DFT results

compound, case, method, remark, result
"Pr-doped, O-deficient tetragonal Hf0.5Zr0.5O2 (P42/nmc) with Pr on 12.5% of cation sites and compensating vacancies on 3.12% of O sites", "fully relaxed, single Hf14Zr14Pr4O62 SQS", r2SCAN+rVV10, "the tetragonal cell is distorted, and is tetragonal only on average", effective coordination number of O 3.4; mean bond length of O 2.169 Å
"(Ca,W)-codoped HfO2 in the non-polar Pbcn phase, with Ca on 6.25% and W on 6.25% of cation sites", "fully relaxed, single Hf28Ca2W2O64 SQS", r2SCAN+rVV10, -, effective coordination number of O 2.7; mean bond length of O 2.061 Å
tetragonal (P42/nmc) Hf0.5Zr0.5O2 with Gd on 12.5% of the cation sites and F on 6.25% of the anion sites, "stress-free, one quasi-random Hf14Zr14Gd4O60F4 cell", r2SCAN+rVV10, -, effective coordination number of O 3.4; mean bond length of O 2.162 Å; effective coordination number of F 2.6; mean bond length of F 2.208 Å
polar o-ZrO2 co-doped on the cation sublattice with Ca (6.25%) and Ta (12.5%), "fully relaxed, single Zr26Ta4Ca2O64 SQS", r2SCAN+rVV10, -, effective coordination number of O 3.3; mean bond length of O 2.130 Å
rock salt Zn0.67Mg0.33O with Zr on 2.08% of the cation sites and compensating vacancies on 2.08% of the cation sites, "stress-free, one quasi-random Zn30Mg16ZrO48 cell", r2SCAN+rVV10, -, effective coordination number of O 5.8; mean bond length of O 2.116 Å
antipolar orthorhombic (Pbca) Hf0.5Zr0.5O2 with Sr on 6.25% of the cation sites and compensating vacancies on 3.12% of the O sites, "clamped to the polar phase's (001) plane at -2% biaxial strain, in its own lowest orientation, one quasi-random Hf15Zr15Sr2O62 cell", r2SCAN+rVV10, -, effective coordination number of O 3.3; mean bond length of O 2.134 Å
polar o-HfO2 co-doped on the cation sublattice with La (6.25%) and Ta (6.25%), "epitaxially strained to the (001) plane of the polar phase at +2% biaxial strain, in its own lowest-energy orientation, single Hf28La2Ta2O64 SQS", r2SCAN+rVV10, -, effective coordination number of O 3.2; mean bond length of O 2.137 Å